Simulation summary

DFT-PBEsol predicts that ZnSiN2 (R3m, No. 160) ((10-10) in-plane biaxial strain of -3%) has a cell length c of 15.01 Å, a crystal density of 5.003 g/cc, an average nearest-neighbour interatomic distance of 1.761 Å, a minimum distance from N to its nearest neighbors of 1.647 Å, a d_max from N to its first coordination shell of 2.023 Å and a strain perpendicular to the (10-10) plane of 2.363 %.